Simulation summary

## hexagonal VB₂, under 10 GPa pressure
DFT-r2SCAN results
basal-plane ρλ: 7.745 10⁻¹⁶ Ω m²
out-of-plane (c-axis) ρλ product: 6.075 10⁻¹⁶ Ω m²

## AlB2-type LuB₂ (P6/mmm)
DFT-r2SCAN results
basal-plane ρλ: 10.40 10⁻¹⁶ Ω m²
out-of-plane (c-axis) ρλ product: 12.48 10⁻¹⁶ Ω m²

## δ-TiCu (P4/mmm)
DFT-r2SCAN results
basal-plane ρλ: 4.881 10⁻¹⁶ Ω m²
out-of-plane (c-axis) ρλ product: 6.837 10⁻¹⁶ Ω m²

## delta′-NbN (P6₃/mmc), under 12 GPa pressure
DFT-PBEsol results
basal-plane ρλ: 23.25 10⁻¹⁶ Ω m²
out-of-plane (c-axis) ρλ product: 15.63 10⁻¹⁶ Ω m²

## NiCoSi2 (P4/mmm), on the lattice of RuCoSi2
DFT-r2SCAN results
basal-plane ρλ: 8.166 10⁻¹⁶ Ω m²
out-of-plane (c-axis) ρλ product: 10.74 10⁻¹⁶ Ω m²

## Au, biaxially strained by +2% in the (001) plane
DFT (LDA) results
basal-plane ρλ: 8.319 10⁻¹⁶ Ω m²
out-of-plane (c-axis) ρλ product: 8.496 10⁻¹⁶ Ω m²

## Ti₂CN (R3̄m)
DFT-PBEsol results
basal-plane ρλ: 8.458 10⁻¹⁶ Ω m²
out-of-plane (c-axis) ρλ product: 8.899 10⁻¹⁶ Ω m²

## Sc₂C (R3̄m)
DFT-PBEsol results
basal-plane ρλ: 13.16 10⁻¹⁶ Ω m²
out-of-plane (c-axis) ρλ product: 85.40 10⁻¹⁶ Ω m²

## MoCu (P4/mmm)
WC results
basal-plane ρλ: 4.738 10⁻¹⁶ Ω m²
out-of-plane (c-axis) ρλ product: 12.09 10⁻¹⁶ Ω m²

## hcp Ti, biaxially strained by -0.8% in the (0001) plane
DFT-r2SCAN results
basal-plane ρλ: 13.51 10⁻¹⁶ Ω m²
out-of-plane (c-axis) ρλ product: 10.18 10⁻¹⁶ Ω m²
energy relative to the unstrained structure: 1.610 meV atom⁻¹
⟨σ_∥⟩ (tension positive): -1.830 GPa

## CaCuO2 (P4/mmm), at 20 GPa
DFT-r2SCAN results
basal-plane ρλ: 11.29 10⁻¹⁶ Ω m²
out-of-plane (c-axis) ρλ product: 490.0 10⁻¹⁶ Ω m²

## TiNb2C3 (P-3m1)
DFT-PBEsol results
basal-plane ρλ: 9.306 10⁻¹⁶ Ω m²
out-of-plane (c-axis) ρλ product: 8.709 10⁻¹⁶ Ω m²
Hill-averaged Poisson ratio: 0.216
polycrystalline longitudinal sound velocity: 9.122 km/s
transverse sound velocity v_t of the polycrystalline aggregate: 5.489 km/s
Debye characteristic temperature from elastic data: 821.2 K

## HfTaN₂ (P6̄m2), same cell size and shape as HfMoN₂
DFT-r2SCAN results
basal-plane ρλ: 18.54 10⁻¹⁶ Ω m²
out-of-plane (c-axis) ρλ product: 8.884 10⁻¹⁶ Ω m²

## sudburyite (PdSb) (P63/mmc)
DFT-PBEsol results
basal-plane ρλ: 9.779 10⁻¹⁶ Ω m²
out-of-plane (c-axis) ρλ product: 10.45 10⁻¹⁶ Ω m²

## VNb₂CN₂ (I4/mmm)
DFT-PBEsol results
basal-plane ρλ: 4.628 10⁻¹⁶ Ω m²
out-of-plane (c-axis) ρλ product: 9.812 10⁻¹⁶ Ω m²
Hill-averaged Poisson ratio: 0.240
polycrystalline longitudinal sound velocity: 7.925 km/s
transverse sound velocity v_t of the polycrystalline aggregate: 4.636 km/s
Debye characteristic temperature from elastic data: 707.7 K

## In (I4/mmm), at 0.5 GPa
DFT-PBE results
basal-plane ρλ: 7.225 10⁻¹⁶ Ω m²
out-of-plane (c-axis) ρλ product: 7.819 10⁻¹⁶ Ω m²